clean (0001) surface of Ru, reaction F* + SiMe3* → SiMe3F (ligand's removal by a reducing agent's fragment; following SiMe3F → SiMe3* + F*; the grafted Si is bonded to three Ru of the surface), A = 1.01 nm² per surface cell / RPBE//r2SCAN+rVV10 (remark: not checked against measurements) / reaction energy with products at infinite separation: -1.23 eV
H3PO4-mediated Si–N bond cleavage in the SiF3-N(SiH3)2 cluster model of SiN_x in water, associative pathway, 6 additional explicit waters, etchant concentration 1 mol/L / ωB97M-V/C-PCM//B3LYP-D4 (remark: this method missed its lab check) / Gibbs free energy of the product complex relative to the separated reactants at 25 °C: 14.4 kJ/mol
densified a-SiO2, reaction Si-O + H2 → Si-H + H-O of one molecule with one Si-O bond, before reaction, molecule next to a 1.61 Å scissile bond chosen as representative, where the attacked silicon has 4 O ligands and the leaving oxygen binds 2 Si at 142° to the bond / r2SCAN+rVV10 (remark: the glass is a bond-switching model) / net atomic charge on the attacked Si (Bader): 3.27 e / partial charge (Bader) on the leaving O: -1.63 e / Bader charge of the molecule-derived attacking H: 0.02 e / transferred-H Bader charge: -0.02 e
layered hexagonal (held flat) AlN with Mg on 16.7% of the cation sites and Ti on 16.7% of the cation sites, clamped to the wurtzite phase's (0001) plane at -1% biaxial strain, one quasi-random Al32Mg8Ti8N48 cell / DFT-PBEsol (remark: not checked against measurements) / unit-cell dimension a: 3.161 Å / lattice constant c: 4.444 Å
wurtzite ZnO(10-10) bearing 11.9 F per nm² after fluorination, surface Zn atom (bonded to 2 F and O, and to F of the adsorbate; 1.1 Å below the adsorbate-free surface's top heavy atom) beside reacted F2 (split into 2 × F (on Zn)), adsorbed at an areal density of 0.75/nm² / r2SCAN+rVV10 (remark: the surface is metastable, as it has a lower form; other products may be lower) / shortest Zn–F bond: 1.87 Å / longest Zn–F bond length: 1.93 Å / bond length d(Zn-O): 1.92 Å / bond length between surface Zn and adsorbate F: 2.00 Å
8-formula-unit CaTiO3 perovskite supercell with 2 Na substituted for Ca and 2 Nb for Ti, one stress-free quasi-random supercell, space group: P1, pseudocubic axes: a ≤ b ≤ c, single domain, temperature: 0 K, strain: fixed / DFT (LDA) (remark: the same calculation in r2SCAN+rVV10 missed its lab check; the perovskite cell's tilts and polarity may come from its cation order; the cell is polar, so this may be a frozen ferroelectric's response; r2SCAN+rVV10 overestimates undoped CaTiO3's permittivity) / large-signal permittivity along a over ±1 MV/cm: 107 / ΔPa at E = 1 MV/cm (stiffer polarity): 8.98 μC cm⁻² / stored energy density at 1 MV/cm along a (stiffer field polarity): 4.15 J/cm³ / ΔPa at E = 1 MV/cm (softer polarity): 9.78 μC cm⁻² / stored energy density at 1 MV/cm along a (softer field polarity): 4.53 J/cm³
wurtzite gallium mononitride, iron–phosphorus complex (Fe_Ga–P_N), charge 0, spin 5/2, about C3v symmetry, nucleus: N with 3 Ga at 1.94 Å and 1 Fe at 1.95 Å, 1.95 Å from the atom with the most spin, mean of 3 alike / PBEsol on HSE06 geometries / isotropic part of the nitrogen-14 hyperfine tensor: 3.40 MHz / ¹⁴N anisotropic hyperfine constant b (A∥ = a + 2b): 0.88 MHz / ¹⁴N nuclear quadrupole coupling constant: -1.09 MHz / local spin population from Voronoi analysis: 0.197 electrons
thermal ALD of CuAl2 on Al/Cu-terminated θ-CuAl2(101) from Cu(hfac)(vtms), then Al(CH3)2Cl, then H2, doses: 10 Pa for 2 s then 100 Pa for 10 s then 100 Pa for 10 s, with 5 s purges, hfac: hexafluoroacetylacetonate, vtms: vinyltrimethylsilane, SiC5H12 / a mean-field microkinetic model on rev-vdW-DF2 (worse than guessing on published processes) (remark: this model missed its lab check; the precursor already loosens a ligand as it lands; the model has no sink for the precursor's carbon, so any that stays limits growth; some by-products' volatility is assumed; saturation is unsure, as dense layers rebuild the surface; no growth of CuAl2, with solid C favoured; that may be false, as this functional puts deposition too far uphill; not yet steady) / net growth per cycle (GPC) of Al at 300 °C: 0.00 atoms/nm² / net growth per cycle (GPC) of Cu at 300 °C: 0.0082 atoms/nm²
4H-carborundum, phosphorus–vacancy complex (P_Si–V_C), carbon and silicon sites both quasi-cubic, net magnetic moments of 1 and 0 μB for charge states +2 and +1 respectively, charge state +1 in a metastable configuration / DFT-r2SCAN (remark: such energies were too low in their lab check) / classical (Franck-Condon) emission energy for radiative electron capture at charge +2: 1.53 eV / vertical photoionization energy for electron emission from charge state +1: 2.38 eV / vertical emission energy for radiative hole capture at charge state +1: 0.22 eV / vertical optical ionization energy, hole to the valence band, initial charge state +2: 1.08 eV
LaF3(0001), ligand transfer F* + SiFCl3 → Cl* + SiF2Cl2, which hands Cl to a top La atom (originally bonded to 9 F), 1.33 nm² cell / HSE06-D3(BJ)//r2SCAN+rVV10 (remark: r2SCAN+rVV10 missed its lab check on barriers; a lower path may exist; other bonds change too) / Ea from the adsorbed state: 0.36 eV / saddle-point energy relative to the separated reactants: -0.49 eV / reverse barrier height referenced to the adsorbed products: 0.77 eV
(100) face of germanium in the 2×1 reconstruction, with each dimer passivated by one OH and one H and OH confined to one side of the row, etch step (*Ge)2(*GeH)Ge(OH) + HF(g) → (*Ge)2(*GeH)GeF + H2O(g) (HF replacing OH), Ge centre, initial d(Ge–O) = 1.80 Å, d(Ge–Ge) = 2.44, 2.45, 2.52 Å, breaking the bond initially 1.80 Å long, 1.28 nm² cell / HSE06-D3(BJ)//r2SCAN+rVV10 (remark: not checked against measurements) / energy change on adsorption of the intact reactant (negative if bound): -0.74 eV / E_rxn (non-interacting products minus non-interacting reactants): -0.22 eV / relative energy of the adsorbed product state (separated reactants = 0): -0.73 eV / energy required to desorb the volatile reaction product: 0.51 eV
transition state of the gas-phase ligand exchange SiH3N(CH3)2 + SiH(CH3)3 → SiH4 + Si(CH3)3(N(CH3)2), singlet pathway / ωB97X-D3(BJ) / forming Si–N bond length: 2.04 Å / Si–N Mayer bond order (forming bond): 0.56
hydroxylated α-Al2O3(0001), with 15.3 bridging OH per nm², band of the O-H stretch of weakly hydrogen-bonded OH bonded to two Al (the higher in wavenumber of 2 such; one mode per cell) at the reacting site before the step O-SiMe3* + AlMe3 → O-AlMe2* + SiMe4 (earlier: SiMe3(NMe2) binds at O-H and loses NMe2 as HNMe2), 1.4 nm² cell / r2SCAN+rVV10 / mean bond distance of the stretching bonds: 0.955 Å / longitudinal Cartesian force constant between the bonded atoms: 51.3 eV/Å² / d(H···C): 2.22 Å
H interstitial at SiO2/polar Al0.25Ga0.75N interfaces, 3.6 Å into a-SiO2 from interface 1, where SiO2 meets the metal-polar (0001) face of Al0.25Ga0.75N, +1 charge: 1 O neighbour(s), -1 charge: 1 Si neighbour(s) / DFT-HSE06 (remark: one site in one model; a metastable level; the defect moves or rebonds away from this site; not converged with the cell's size; this method missed its lab check; includes rebonding) / defect transition level above the valence band of Al0.25Ga0.75N for charge 0 → -1, without lattice relaxation after the transition: 2.74 eV / E_rel (q: 0 → -1, after the vertical transition): 1.32 eV / defect transition level above the valence band of Al0.25Ga0.75N for charge -1 → 0, without lattice relaxation after the transition: 0.15 eV / E_rel (q: -1 → 0, after the vertical transition): 1.27 eV / mass-weighted atomic displacement on charge capture or emission, ΔQ (0/-1): 8.9 amu^½ Å
a Si vacancy near the interface of SiO2 on 4H-SiC(1-100), 3.7 Å into the 4H-SiC from interface 1, at a site bonded to 4 C, Fermi level at the VBM of 4H-SiC, against Si / DFT-HSE06 (remark: one site in one model; not checked against measurements) / E^f (q = -1): 9.46 eV / E^f (q = -2): 11.74 eV / E^f (q = -3): 14.60 eV / E^f (q = -4): 17.90 eV
anatase polymorph of TiO2 with 2 La and 1 W incorporated substitutionally at Ti sites for every 8 formula units, lowest-energy config. found, stress σ = 0, s.g. P1, ideal anatase axes a ≤ b / DFT (LDA) (remark: the same calculation in PBEsol on the r2SCAN+rVV10 structure missed its lab check; the anatase cell is probably only metastable; the anatase cell is partly reconstructed) / high-frequency relative permittivity ε∞ in the b direction: 5.15
bare Rh(111), band of the C-O stretch of O bonded to C and Rh (one mode per cell) at the reacting site after the step CoCp(CO)2 → Co(C5H5)(CO)* + CO*, 1.0 nm² cell / DFT-PBEsol (remark: such values missed their lab check in r2SCAN+rVV10; the product may have lower forms) / ν̃_harm: 1456 1/cm
hydroxylated m-ZrO2(-111) slab with 4.5 bridge-bonded OH per nm² of surface, C atom (bonded to 3 H and C; C-C 1.52 Å) of intact adsorbed GaEt3, adsorbed at an areal density of 0.75/nm² / PBEsol ΔSCF on r2SCAN+rVV10 geometries (remark: not checked against measurements; a bond of the surface opens) / C 1s core-level shift with respect to C bound to 3 H and one C in gas-phase triethylgallium: -0.98 eV
amorphous ternary oxide containing indium and gallium in a mole ratio of 1 to 5, hydroxyl's O at interstitial H (charge +1) / DFT-r2SCAN (remark: such values missed their lab check; a learned potential made the glass; some sites include a lasting rearrangement of the glass) / average absolute ¹⁷O quadrupole coupling constant C_Q for the 9 sites where O is bonded to 1 In and 1 Ga: 5.75 MHz / average absolute ¹⁷O quadrupole coupling constant C_Q for the 4 sites where O is bonded to 1 In and 2 Ga: 4.52 MHz
K_i in amorphous TeO2, q = 0 e, averaged over the simulation cells / DFT-r2SCAN (remark: not checked against measurements; a learned potential made the glass; charge or spin leaves the guest in some cells; a lower path may be missing) / energy barrier to migrate 10 Å from the most stable site: 1.89 eV
clean (110) surface of tungsten, band of the C-H stretch of CH bonded to two C and W (mixed with the C-H stretch of CH bonded to two C and two W; 2 modes per cell) at the reacting site after the step RuCp2 → Ru(C5H5)* + C5H5*, in-plane cell area of 1.1 nm² / rev-vdW-DF2 (remark: the product may have lower forms) / mean bond distance of the stretching bonds: 1.093 Å
molybdenite (molybdenum(IV) sulfide) (space group P6_3/mmc, #194), nitrogen–rhenium complex (N_S–Re_Mo), 2H polytype, experimental lattice constants, charge state 0 / DFT-r2SCAN / Mo Bader charge averaged over 2 atoms located 2.3 Å from the center of the defect: 1.41 e / net atomic charge from Bader analysis for one S atom 2.4 Å from the center of the defect: -0.55 e / S Bader charge averaged over 2 atoms located 2.6 Å from the center of the defect: -0.57 e / S Bader charge averaged over 2 atoms located 3.2 Å from the center of the defect: -0.58 e / Mo Bader charge averaged over 2 atoms located 3.3 Å from the center of the defect: 1.28 e / S Bader charge averaged over 2 atoms located 3.4 Å from the center of the defect: -0.63 e
the gas-phase protolysis Sn(CH3)2(NH2)2 + NH3 → Sn(CH3)(NH2)3 + CH4 / ωB97X-D3(BJ) / entropy of reaction at 298 K and 1 bar: -9.7 J/(mol K) / ZPE correction to ΔH_rxn: 0.0 kJ/mol
aqueous-phase reaction between H2O2 and Hf(OH)3(OHfF3) forming HfF3(OOH) and Hf(OH)4, pure water as a continuum only, non-dissociated solutes at 1 mol/L / ωB97M-V/C-PCM//B3LYP-D4 (remark: checked against only a few measurements) / G(products) − G(reactants) at 25 °C: 13.8 kJ/mol
interstitial H near the Si(001)/Si3N4 interface, within amorphous Si3N4, 0.4 Å off interface 1, attached to 1 N in charge state q = +1, to 1 Si in charge state q = -1 / TASK (remark: one site in one model; one charge is only metastable; its rebonding leaves an atom further out short of a bond; its depth differs with its charge; the same calculation in HSE06 missed its lab check) / Et − Ev (+1/0), Si: 1.17 eV
amorphous ternary oxide containing gallium and zinc in a mole ratio of 2 to 1, O atom (neighbours Ga at 1.86 Å (which has 4 O), Ga at 1.88 Å (4 O), Zn at 1.95 Å (4 O); 2.94 Å from the defect) at an O vacancy (charge +2; the missing O was bonded to 2 Ga and 1 Zn; nearest metals Ga at 2.3 Å, Ga at 2.5 Å, Ga at 2.6 Å, Zn at 3.1 Å and Ga at 3.4 Å) / r2SCAN ΔSCF (remark: not checked against measurements; a learned potential made the glass; without the cell's charged background, about 0.2 eV higher per unit of positive charge) / XPS chemical shift ΔEb of the O 1s level relative to its mean in the defect-free film: -0.48 eV
β-Si3N4(0001) with 6.0 OH and 6.0 NH per nm², C atom (in C12H33N4Zr; bonded to 3 H and C; C-C 1.51 Å) of reacted Zr(NEtMe)4 (turned into C12H33N4Zr (with H from the slab, on O)), coverage 0.67 per nm² / HSE06 ΔSCF on r2SCAN+rVV10 geometries (remark: its lab check passed, but had no case like this; the surface is metastable, as it has a lower form; other products may be lower) / C 1s core ionization energy (relative to the vacuum level of the surface with no adsorbate, calibrated using one experimental peak): 290.67 eV
monoclinic (P21/c) ZrO2 with Gd on 12.5% of cation sites and F on 6.25% of anion sites, stress-free, Zr28Gd4O60F4 SQS supercell, one configuration / r2SCAN+rVV10 / average Bader charge per Gd atom: 2.21 e
free-standing (101)-oriented anatase TiO2 film (I41/amd, 6 cation layers thick), 2×1 cell, bare, 1 Ca_Ti + 1 V_O per 39 Å² cell, dopants in the second cation layer / r2SCAN+rVV10 (remark: not checked against measurements) / mean change on doping in the bond vectors of cation layer 1, counted from the face near the dopants: 0.12 Å / mean change on doping in the bond vectors of cation layer 2, counted from the face near the dopants: 0.58 Å / mean change on doping in the bond vectors of cation layer 3, counted from the face near the dopants: 0.09 Å / mean change on doping in the bond vectors of cation layer 4, counted from the face near the dopants: 0.03 Å / mean change on doping in the bond vectors of cation layer 5, counted from the face near the dopants: 0.02 Å / mean change on doping in the bond vectors of cation layer 6, counted from the face near the dopants: 0.01 Å
aqueous oxidation of the Si-Si bond of SiH(OSiH3)(SiH3)-SiH3 (a cluster model of silicon's native oxide) by ClO⁻, 3 additional explicit water molecules, 1 M etchant, single-step oxidation / LC-ωPBE-D3(BJ)/SMD//B3LYP-D4 (remark: this method missed its lab check) / Gibbs energy change ΔG for forming the prereaction complex from the separated reactants at 25 °C: 34.3 kJ/mol / Gibbs energy of the transition state relative to the separated reactants (2 Si-O bonds form, Si-Si breaks and O-Cl breaks, 25 °C): 51.8 kJ/mol / Gibbs free energy of the product complex relative to the separated reactants at 25 °C: -457.0 kJ/mol
hydroxylated (001) surface of anatase TiO2, bearing 4.7 terminal OH groups per square nanometre, reaction O-Ti(OiPr)3* → O-Ti(OH)(OiPr)2* + MeCH=CH2 (alkene elimination; following O-H* + Ti(OiPr)4 → O-Ti(OiPr)3* + iPrOH; the grafted Ti is bonded to one O and one OH of the surface), A = 1.28 nm² per surface cell / ωB97M-V//r2SCAN+rVV10 (remark: not checked against measurements; the forward barrier counts from a state in which a bond has already changed) / reaction barrier starting from an intermediate, E_act: 2.11 eV / Eb,rev referenced to the adsorbed products: 1.31 eV
a-InGaZnO4 (low density, 5.53 g/cc), O atom (bonded to 2 In and 2 Ga; 2.81 Å from the defect) at an O vacancy holding two H (charge 0; as two H on metals; the missing O was bonded to 3 In and 1 Ga; nearest metals Ga at 1.9 Å, In at 2.3 Å, In at 2.4 Å, In at 2.8 Å and Zn at 3.3 Å) / DFT-r2SCAN (remark: such values missed their lab check; a learned potential made the glass; includes a lasting rearrangement of the glass) / nuclear quadrupole coupling constant C_Q of ¹⁷O: 3.50 MHz / electric field gradient asymmetry parameter: 0.79